Simulation summary

| Formula | Space group | System | Functional | Remark | Result |
|---|---|---|---|---|---|
| Nb<sub>4</sub>Si<sub>3</sub>Ta | C2/c, monoclinic | neutral Nb<sub>Ta</sub>, 32-atom supercell | hybrid DFT (HSE06) | - | N(E) within ~0.4 eV of E<sub>F</sub> 0.412 states/eV per atom |
| ordered Hf<sub>0.5</sub>Ti<sub>0.5</sub>TaSi | Fmm2, orthorhombic | - | DFT (PBEsol) | - | N(E) within ~0.4 eV of E<sub>F</sub> 0.533 states/eV per atom; mixing energy relative to TiTaSi and HfTaSi in the I4/mmm structure 11.95 meV/atom |
| Al<sub>3</sub>Co<sub>2</sub>Mn | P4/mmm, tetragonal | - | AM05 | - | N(E) within ~0.4 eV of E<sub>F</sub> 0.551 states/eV per atom; spin polarization ratio near the Fermi energy -22.42 %; maximum site-projected spin moment 1.941 μB |
| CNNb<sub>2</sub>Zr<sub>2</sub> | P4mm, tetragonal | Hf<sub>Zr</sub> (next to 1 N), Hf doping level: 25% | rev-vdW-DF2 | - | N(E) within ~0.4 eV of E<sub>F</sub> 0.702 states/eV per atom |
| Al<sub>2</sub>Cu<sub>2</sub>PtRhTi<sub>2</sub> | P-4m2, tetragonal | - | v2-sregTM | - | N(E) within ~0.4 eV of E<sub>F</sub> 0.547 states/eV per atom |
| Hf3AuN | Pm-3m | neutral Au vacancy, 40-atom cell | r2SCAN+D3(BJ)-ATM | - | N(E) within ~0.4 eV of E<sub>F</sub> 0.506 states/eV per atom |
| Hf5Ti2C3N4 | R3m | Ge substituting for C (next to 3 Hf and 3 Ti), 11.1% Ge | DFT (PBEsol) | doubtful: the average over energy may be far from the value at the Fermi level itself, and can even change the other way | N(E) within ~0.4 eV of E<sub>F</sub> 0.280 states/eV per atom |
| AlY<sub>2</sub>Zn | Amm2, orthorhombic | Sn<sub>Zn</sub>, 1 of 6 replaced | optPBE-vdW | - | N(E) within ~0.4 eV of E<sub>F</sub> 1.008 states/eV per atom |
| Al<sub>3</sub>Pd<sub>5</sub> | Pbam, orthorhombic | Cd<sub>Pd</sub> (next to 6 Al and 7 Pd), 1 of 20 replaced | DFT (r2SCAN) | - | N(E) within ~0.4 eV of E<sub>F</sub> 0.332 states/eV per atom |
| L12 Fe<sub>3</sub>Ge | - | Re<sub>Fe</sub>, 1 of 24 replaced | r2SCAN+rVV10 | - | N(E) within ~0.4 eV of E<sub>F</sub> 0.472 states/eV per atom; spin polarization ratio near the Fermi energy -11.95 %; total spin magnetic moment of the cell 59.47 μB; maximum site-projected spin moment 2.778 μB |
| Ti2Ta2Pt4Al5Cu3 | Fmm2 | - | DFT (PBEsol) | - | N(E) within ~0.4 eV of E<sub>F</sub> 0.647 states/eV per atom |
| 1T-PtSe<sub>2</sub> | - | Ga<sub>Pt</sub>, 1 of 9 replaced | r2SCAN+rVV10 | - | N(E) within ~0.4 eV of E<sub>F</sub> 0.201 states/eV per atom |
| Mg<sub>15</sub>Y | P-6m2, hexagonal | Pb<sub>Mg</sub> (site 1 of 5), 1 of 45 replaced | SG4 | - | N(E) within ~0.4 eV of E<sub>F</sub> 0.495 states/eV per atom |
| CoIrPt | I4mm, tetragonal | Mn<sub>Ir</sub>, 1 of 18 replaced | SOGGA | - | N(E) within ~0.4 eV of E<sub>F</sub> 1.271 states/eV per atom; spin polarization ratio near the Fermi energy -0.13 %; maximum site-projected spin moment 3.268 μB |
| NbNi<sub>4</sub>Rh | F-43m, cubic | Pd<sub>Rh</sub>, 1 of 4 replaced | rev-vdW-DF2 | - | N(E) within ~0.4 eV of E<sub>F</sub> 1.100 states/eV per atom |
| FeNbNi<sub>2</sub> | I4/mmm, tetragonal | vanadium incorporated on the Nb sublattice, 1 of 9 replaced | DFT (PBEsol) | doubtful | N(E) within ~0.4 eV of E<sub>F</sub> 0.815 states/eV per atom; spin polarization ratio near the Fermi energy -46.17 %; total spin magnetic moment of the cell 15.6 μB; maximum site-projected spin moment 1.886 μB |